| compound | case | method | remark | result |
|---|---|---|---|---|
| AlN(10-10) fully covered with Al-NH<sub>2</sub> and N-H groups (one NH<sub>2</sub> per top Al, one H per top N) | Al atom (in C2H8AlN2; bonded to N and C, and to 2 N of the surface) of the adsorbed product of the step N-AlEt2* + N2H4 → N-AlEt(NHNH2)* + C2H6 (earlier: AlEt3 monomer binds at N-H and loses Et as C2H6), coverage 1.08 per nm² | r2SCAN ΔSCF on r2SCAN+rVV10 geometries | its lab check passed, but had no case like this; its calibration, in a metal, may not carry over; the product may have lower forms | Al 2p3/2 core-level binding energy (CLBE, from the surface's pre-adsorption vacuum level, aligned to one measured peak) 77.21 eV |
| hydroxylated α-Al<sub>2</sub>O<sub>3</sub>(1-102) surface with 4.1 terminal and 4.1 bridging OH groups per nm² | surface Al atom (bonded to 5 O, and to O of the adsorbate; 1.6 Å below the adsorbate-free surface's top heavy atom; one of 2 alike) beside reacted acetylacetone (enol) (split into C5H7O2 (on Al) and H (on O)), coverage 0.82 per nm² | HSE06 ΔSCF on r2SCAN+rVV10 geometries | its calibration, in a metal, may not carry over; other products may be lower | Al 2p3/2 core-level binding energy (CLBE, from the surface's pre-adsorption vacuum level, aligned to one measured peak) 79.45 eV |
| adsorbate-free Al(111) | surface Al atom (bonded to 6 Al, and to C of the adsorbate; 0.6 Å above the adsorbate-free surface's top heavy atom) beside the adsorbed product of the step AlMe2(OiPr) → AlMe(OiPr)* + Me*, coverage 0.91 per nm² | RPBE ΔSCF on r2SCAN+rVV10 geometries | its lab check passed, but had no case like this; the product may have lower forms | E<sub>B</sub>(Al 2p3/2) (E<sub>F</sub> = 0, calibrated to one experimental line) 72.60 eV; Al 2p3/2 core-level shift with respect to the substrate line -0.05 eV |